Simulation summary

* InMg2SbN4 in Pmn2_1, no. 31: DFT-r2SCAN computed least direct gap 1.54 eV, computed band gap with spin-orbit coupling 1.54 eV
* In2HgCu2S5 in Cm, no. 8, antisite In on the Hg sublattice (In(Hg)), in the growth that favours it most: r2SCAN with HSE06 band edges formation energy with Fermi level in mid gap 0.11 eV
* SnHfO4 in Cmmm, no. 65, missing Sn atom (v(Sn)), in the growth that favours it most: r2SCAN with HSE06 band edges formation energy with Fermi level in mid gap 6.31 eV
* Y4Ti3GeO14 in R-3m, Ti on Ge's site: r2SCAN with HSE06 band edges (remark: further charges may be stable) unpaired electrons (charge +3) 1, unpaired electrons (charge 0) 0.00